| compound | case | functional | remark | result |
|---|---|---|---|---|
| a-In2O3 | O atom (bonded to 4 In; 3.71 Å from the defect) at interstitial H (charge -1; as a hydroxyl; nearest metals In at 2.6 Å, In at 2.7 Å, In at 3.0 Å, In at 3.2 Å and In at 3.2 Å) | r2SCAN meta-GGA | not checked against measurements; a learned potential made the glass; it may ionize in a larger cell; metals trap two of the electrons, and in HSE06 such forms are almost never as stable as charge +1; includes a lasting rearrangement of the glass; without the cell's charged background, about 0.2 eV higher per unit of positive charge; with the core hole its sign may differ | O 1s BE shift (initial state only) vs. mean O BE of the defect-free film 0.19 eV; initial-state O 1s core-level shift (CLS) from the same atom's binding energy in the pristine structure -0.06 eV |
| reaction Cu(CF3C(O)CC(CF3)O)(hfac)* → Cu(hfac)* + CF3C(O)CC(CF3)O* on Cu(111) | hfac: hexafluoroacetylacetonate | rev-vdW-DF2 | this method missed its lab check; the saddle has no imaginary mode on a rigid slab | activation energy (E_a) relative to the adsorbed reactant state 0.11 eV |
| SiF3N(CH3)2 bound to the silicon-terminated (10-11) face of hexagonal-phase MoSi2 | - | r²SCAN+rVV10//rev-vdW-DF2 | the same calculation in rev-vdW-DF2 missed its lab check on binding energies | G_ads (harmonic), 10 Pa, 200 °C 0.74 eV; G_ads (harmonic), 10 Pa, 300 °C 1.00 eV; G_ads (harmonic), 10 Pa, 400 °C 1.25 eV |
| a-HfO2/a-SiO2 stack | O atom (bonded to 2 Hf at 1.92 to 1.94 Å with an angle of 152°; 1.1 Å into the amorphous HfO2 from the interface) in a stack | HSE06 ΔSCF | atoms' shifts narrowly missed their lab check; one small model of the interface | O 1s core-electron binding energy shift (ΔCEBE), with the a-HfO2 interior average set to zero -0.57 eV |
| electron-attachment-induced fragmentation of vapor-phase CoFCl into CoF⁻ and neutral Cl | - | B2GP-PLYP-D3(BJ)//ωB97X-D3(BJ) | not checked against measurements | 0 K thermochemical threshold energy 2.88 eV |
| O vacancy with added H near the amorphous Al2O3/amorphous InGa3Zn2O8 interface | d_int = 5.2 Å (in a-Al2O3, from interface #1) | HISS | one site in one model; one charge is only metastable; the passivant doesn't stay bonded at the defect; the same calculation in HSE06 missed its lab check | E_t − E_v (+3/+2), a-InGa3Zn2O8 4.50 eV |
| indium gallium oxide (amorphous, 1 In per 2 Ga) | O atom (bonded to 1 In and 2 Ga; 2.55 Å from the defect) at interstitial H (charge -1; as H on metal; nearest metals Ga at 1.5 Å, In at 3.0 Å, In at 3.0 Å, Ga at 3.1 Å and Ga at 3.2 Å) | r2SCAN meta-GGA | not checked against measurements; a learned potential made the glass; usually not the lowest form at this charge; without the cell's charged background, about 0.2 eV higher per unit of positive charge; with the core hole its sign may differ | O 1s BE shift (initial state only) vs. mean O BE of the defect-free film -0.23 eV; initial-state O 1s core-level shift (CLS) from the same atom's binding energy in the pristine structure -0.13 eV |
| bare α-Al2O3(0001) | surface Al atom (bonded to 3 O, and to C of the adsorbate; 0.4 Å above the adsorbate-free surface's top heavy atom) beside reacted GaEt3 (split into C4H10Ga (on Al and O) and C2H5 (on Al)), coverage 0.73 per nm² | HSE06 ΔSCF on r²SCAN+rVV10 geometries | its lab check passed, but had no case like this; other products may be lower | ΔE_B(Al 2p3/2) relative to the substrate line -0.02 eV |
| elemental silicon (Si) | hydrogen at an interstitial site complexed with iron at an interstitial site, charge 0, spin 3/2, about Cs symmetry, nucleus: H with 1 Si at 1.58 Å, part of the defect, 3.47 Å from the atom with the most spin | r²SCAN on HSE06 geometries | - | isotropic ¹H HFCC a_iso 11.2 MHz; ¹H dipolar hyperfine coupling T (A∥ = a_iso + 2T) 1.53 MHz; atomic spin population (Voronoi partitioning) 0.023 electrons |
| NO adsorbed on the Si-terminated Mo3Si(110) surface | - | detailed balance with unit sticking on optB88-vdW//rev-vdW-DF2 | the same calculation in rev-vdW-DF2 missed its lab check on binding energies | log10(k_d/s⁻¹) for desorption at 200 °C -7.8; log10(k_d/s⁻¹) for desorption at 300 °C -3.7; log10(k_d/s⁻¹) for desorption at 400 °C -0.8 |
| dehydrated amorphous SiO2 with 1.4 free OH groups per nm² and strained, exposed Si atoms | reaction [C6H6N]* + Ru(tmm)(CO)3 → [C6H6N]Ru(tmm)(CO)2* + CO (Ru(tmm)(CO)3 = tricarbonyl(trimethylenemethane)ruthenium) at a full inhibitor layer of aniline (bound by aniline → C6H6N* + H*; 1.4 per nm²), less one molecule per cell,, 1.45 nm² of surface per supercell | optB88-vdW//r²SCAN+rVV10 | not checked against measurements; one patch of a glass that a learned potential made; the slab has a lower form | ΔE_rxn (separated reactants → adsorbed products) 1.10 eV |
| S-vacancy defect in a free-standing MoS2 monolayer (2H, tensile strain ε_xx = ε_yy = 2%) | - | HSE06 hybrid DFT | such sites, shapes and spins missed their lab check | μ_spin, net, at charge +1 1 μ_B; μ_spin, net, at charge 0 0.0 μ_B |
| amorphous phase of In-Ga-Zn-O with 2:1:2 cation stoichiometry | In atom (bonded to 6 O; 2.73 Å from the defect) at interstitial H (charge +1; as a hydroxyl; nearest metals In at 2.6 Å, Zn at 2.7 Å, In at 2.7 Å, In at 2.7 Å and In at 2.8 Å) | r2SCAN meta-GGA | not checked against measurements; a learned potential made the glass; without the cell's charged background, about 0.2 eV higher per unit of positive charge; with the core hole its sign may differ | In 1s BE shift (initial state only) vs. mean In BE of the defect-free film -0.13 eV; initial-state In 1s core-level shift (CLS) from the same atom's binding energy in the pristine structure 0.32 eV |
| amorphous phase of In-Ga-Zn-O with 1:4:1 cation stoichiometry | O atom (bonded to 2 Ga and 1 Zn at 1.85 to 2.00 Å), non-defective cell, melt-quench realization 2 | HSE06 on r²SCAN geometries | such values missed their lab check; a learned potential made the glass | nuclear quadrupole coupling constant C_Q of ¹⁷O 3.96 MHz |
| amorphous Si46N32C26H28 (SiCN:H, [H] = 21 at.%) | reaction Si-C + H2O → Si-OH + H-C of one molecule with one Si-C bond, single typical site: bond length 1.9 Å, Si under attack with 2 N and 2 C neighbors, departing C with 2 H and 2 Si neighbors and angles to the bond of 107°, 110° and 112° | r²SCAN+rVV10 | barely checked against measurements; the glass is a bond-switching model; other bonds change too; this glass's gap and easiest reactions may be those of defects; probably about 0.2 eV too low, to judge by coupled cluster on molecules; includes the molecule's move from another atom, where it may react more easily | energy barrier relative to the most stable pre-reaction complex at the bond 1.48 eV |
| O-site F dopant in amorphous InGaZnO (In/Ga/Zn = 2/3/1) | q = +1, fluoride, d(F–Ga) = 1.88 Å, d(F–In) = 2.14 Å, 2.59 Å | r2SCAN meta-GGA | a learned potential made the glass | highest local vibrational mode frequency of the defect (harmonic, frozen host) 535 cm-1; net Bader charge of that fluorine atom -0.80 e |